DFT results

ferroelectric lithium tantalate, Er incorporated on the Ta sublattice (Er_Ta)
functional: HSE06
closest erbium–oxygen distance, charge state -2: 2.14 Å
off-centre displacement of the Er atom at charge -2: 0.02 Å